Calculated properties

According to DFT-PBEsol, Mo$_{2}$CrRuN$_{4}$ (No. 164) has a volume of 9 Å³/atom.